First-principles data

With PBE0, we obtain for N on O's site next to Sr on La's site in rhombohedral LaAlO3 in R-3c (remark: the host may rearrange around N_O–Sr_La(+1)) a metastable (0/+) level relative to the valence band maximum of 1.96 eV.